Calculated properties

At the r2SCAN level, PbSn4S5 in C2/m shows a formation energy of -0.5 eV/atom. According to LDA, tetragonal Mg4Cu4As3P in I4mm, tetragonal has a D(E) averaged from about 0.4 eV below to about 0.4 eV above E_F of 0.083 states/eV per atom.